## rhombohedral Cu5Co3 (#166)
r2SCAN meta-GGA results
average volume per atom: 11.3 A^3/atom